First-principles data

| Compound | Symmetry | Case | Method | Remark | Result |
|---|---|---|---|---|---|
| Pd2AuSi4 | R-3m | neutral Pd vacancy defect (Vac_Pd), 28 atoms per supercell | PBEsol+DMFT | - | maximum dynamically screened moment of a d shell in the paramagnetic state 0.026 μ_B; largest instantaneous d-shell moment m_inst 0.788 μ_B |
| LaPtPdGa2 | P4/nmm | - | PBEsol+DMFT | - | maximum dynamically screened moment of a d shell in the paramagnetic state 0.015 μ_B; largest instantaneous d-shell moment m_inst 0.719 μ_B; effective mass enhancement 1.004 |
| Ti4Cu3Ag3 | Amm2 | - | PBEsol+DMFT | not the ground state | maximum dynamically screened moment of a d shell in the paramagnetic state 0.551 μ_B; largest instantaneous d-shell moment m_inst 1.756 μ_B; effective mass enhancement 1.541 |
| LaMn2SiN | Cmcm | - | PBEsol+DMFT | not the ground state | maximum dynamically screened moment of a d shell in the paramagnetic state 1.552 μ_B; largest instantaneous d-shell moment m_inst 2.489 μ_B |
| CoAu2CuSn4 | P2/m | - | PBEsol+DMFT | - | maximum dynamically screened moment of a d shell in the paramagnetic state 0.241 μ_B; largest instantaneous d-shell moment m_inst 1.380 μ_B |
| YCuMnTe3 | Cmcm | - | PBEsol+DMFT | - | maximum dynamically screened moment of a d shell in the paramagnetic state 4.182 μ_B; largest instantaneous d-shell moment m_inst 4.241 μ_B |
| Pd3Ag8 | C2/m | - | PBEsol+DMFT | - | maximum dynamically screened moment of a d shell in the paramagnetic state 0.008 μ_B; largest instantaneous d-shell moment m_inst 0.542 μ_B; effective mass enhancement 1.005 |
| Rb2VAs2 | Ibam | Cr-for-vanadium substitution (Cr_V), 1 out of 6 | PBEsol+DMFT | - | maximum dynamically screened moment of a d shell in the paramagnetic state 2.896 μ_B; largest instantaneous d-shell moment m_inst 3.244 μ_B |